Computed values

r²SCAN+rVV10 run on C34H44 (space group P-1) finished: nearest neighbours (C–H) = 1.08 Å, nearest neighbours (C–C) = 1.37 Å
r²SCAN run on Sr₂PdAl₄Si₃ (space group #115) finished: nearest neighbours (Al–Si) = 2.53 Å, nearest neighbours (Pd–Al) = 2.53 Å, nearest neighbours (Sr–Al) = 3.35 Å
r²SCAN run on Cs₂Te₄O₉ (space group #122) finished: nearest neighbours (Te–O) = 1.84 Å, nearest neighbours (Cs–O) = 3.14 Å
r²SCAN run on Zr₂NiAl₂ (space group #15) finished: nearest neighbours (Ni–Al) = 2.40 Å, nearest neighbours (Zr–Ni) = 2.83 Å
r²SCAN run on Y₂Ni₁₆Zn (space group #160) finished: nearest neighbours (Ni–Ni) = 2.35 Å, nearest neighbours (Ni–Zn) = 2.35 Å, nearest neighbours (Y–Ni) = 2.88 Å
r²SCAN+rVV10 run on TeOF₂ (space group #29) finished: nearest neighbours (Te–F) = 1.87 Å, nearest neighbours (Te–O) = 1.87 Å
r²SCAN run on EuGd(PO4)2 (space group I-4m2) finished: nearest neighbours (P–O) = 1.54 Å, nearest neighbours (Gd–O) = 2.36 Å, nearest neighbours (Eu–O) = 2.37 Å
r²SCAN run on Sr2Mg15Al2 (space group R-3m) finished: nearest neighbours (Al–Al) = 2.77 Å, nearest neighbours (Mg–Mg) = 2.98 Å, nearest neighbours (Sr–Al) = 3.64 Å
r²SCAN run on Cu(SO₂)₂(PF₆)₂ (space group #43) finished: nearest neighbours (S–O) = 1.43 Å, nearest neighbours (P–F) = 1.58 Å, nearest neighbours (Cu–F) = 1.93 Å
r²SCAN+rVV10 run on Y2CClF (space group P3m1) finished: nearest neighbours (Y–F) = 2.30 Å, nearest neighbours (Y–C) = 2.46 Å, nearest neighbours (Y–Cl) = 2.81 Å
r²SCAN+U run on RaMn₂F₆ (space group #162) finished: nearest neighbours (Mn–F) = 2.12 Å, nearest neighbours (Ra–F) = 2.71 Å
r²SCAN+rVV10 run on Cs₂BeTe₂ (space group #72) finished: nearest neighbours (Be–Te) = 2.53 Å, nearest neighbours (Cs–Te) = 3.72 Å
r²SCAN+rVV10 run on C₄H₃Cl₄O₄Rb (space group #2) finished: nearest neighbours (H–O) = 1.07 Å, nearest neighbours (H–C) = 1.09 Å, nearest neighbours (C–O) = 1.22 Å, nearest neighbours (C–Cl) = 1.76 Å, nearest neighbours (Rb–O) = 2.89 Å
r²SCAN run on Ca₂IrSi₂ (space group #12) finished: nearest neighbours (Ir–Si) = 2.39 Å, nearest neighbours (Si–Si) = 2.48 Å, nearest neighbours (Ca–Si) = 2.93 Å
r²SCAN run on ZrPd₂In₂ (space group #59) finished: nearest neighbours (Zr–Pd) = 2.74 Å, nearest neighbours (Pd–In) = 2.75 Å
r²SCAN run on Sr₅Ir₂Ga₅ (space group #12) finished: nearest neighbours (Ir–Ga) = 2.44 Å, nearest neighbours (Ga–Ga) = 2.99 Å, nearest neighbours (Sr–Ir) = 3.17 Å, nearest neighbours (Sr–Ga) = 3.25 Å